First-principles data

Compound & Symmetry & Case & Method & Remark & Computed largest energy gap near the Fermi level [eV] & Computed occupied-unoccupied gap [eV] \\
\hline
SrGe2O5 & C2/c & In substituting for Ge (6-fold site), 1 in 8 & r²SCAN+D3(BJ) & - & 3.063 & 0.022 \\
Pb2Sn4Se5Te & P3m1 & neutral V_{Se} center (site 4 of 5), 36-site supercell & HSE06 hybrid DFT & doubtful: the cells may differ in a second way, such as a distortion that only some of them made, so their differences needn't come from the stated change & 0.422 & 0.422 \\